bare Ru(0001), surface Ru atom (bonded to H and 9 Ru, and to 2 C of the adsorbate; 0.2 Å above the adsorbate-free surface's top heavy atom) beside the adsorbed product of the step Et* → CH2=CH2* + H* (earlier: Et is adsorbed alone), coverage 0.99 per nm² / r2SCAN on r2SCAN+rVV10 geometries (remark: the product may have lower forms) / Bader charge on Ru in the ground state 0.19 e / final-state Bader charge of Ru, including the core-hole charge -0.12 e